DFT results

BaPb$_{2}$Zr$_{3}$O$_{9}$ in Amm2, orthorhombic by MACE-MPA-0 (machine-learned potential) -> formation energy from the elements -2.9 eV per atom